First-principles data

Compound; Symmetry; Functional; Shear modulus (Hill average) [GPa]; Young's modulus (Hill average) [GPa]; Elastic constant C11 [GPa]; Elastic constant C12 [GPa]; Elastic constant C44 [GPa]; Poisson's ratio (Hill average)
Ta₂CrCo; Fm3̄m; MACE-MPA-0 (machine-learned potential); 88.57; 237.6; 378.7; 184.1; 83.18; 0.341